With PBEsol+SOC, we obtain for Ca2MoCuN2 (Pmmm) a N(E) within ~0.2 eV of EF of 0.630 states/eV per atom, a largest local magnetic moment (spin contribution) of 1.275 μB and a largest absolute orbital contribution to an atom's magnetic moment of 0.003 μB. With B1WC, we obtain for Ga4CO4 (I-4) (+0.5% uniaxial strain along [110]) a calculated Eg^dir of 3.381 eV. Calculations on BaPtS6 (P-1, triclinic) with DFT (PBEsol) (remark: without LO-TO splitting) yield a highest-frequency Γ mode without LO–TO splitting of 488 cm^-1. With B1WC, we obtain for chalcopyrite AgAlSe2 (I-42d) (+2% uniaxial strain along [001]) (remark: without LO-TO splitting) a highest-frequency Γ mode without LO–TO splitting of 365 cm^-1. With optB88-vdW, we obtain for NiSi2W (Cm, monoclinic) (remark: doubtful: it includes the strain energy of another functional's geometry) a formation enthalpy of -0.1 eV atom⁻¹. Calculations on Cl4In2KTl (P2/m, monoclinic) with DFT (r2SCAN) yield a wavenumber of the lowest-lying optical phonon at the Brillouin zone centre (negative if imaginary) of -45.74 cm^-1, an average electronic part of the relative permittivity of 3.919 and a zero-frequency electronic refractive index (directional average) of 1.980. With HISS, we obtain for MgSn2Y (I4/mmm, tetragonal) a N(E) within ~0.2 eV of EF of 0.384 states/eV per atom and an average Fermi velocity of 8.258 10⁵ m/s. With GAM, we obtain for ordered Ba2Sb0.25As0.75 (Amm2, orthorhombic) a calculated band gap of 0.0 eV.